Simulation summary

According to r2SCAN, an O atom (bonded to 2 Ga and 2 Zn; to 2 Ga and 1 Zn without the defect; 2.75 Å from the defect) at an O vacancy holding two H (charge +2; as one H on metal and a hydroxyl; the missing O was bonded to 2 In and 2 Zn; nearest metals In at 2.0 Å, In at 2.2 Å, Zn at 2.2 Å, Zn at 2.3 Å and Ga at 3.4 Å) in amorphous InGaZnO4 of low density (5.24 g/cm³) (remark: such values missed their lab check; a learned potential made the glass) has a quadrupole coupling C_Q of ¹⁷O of 3.39 MHz and a field-gradient asymmetry η of 0.07.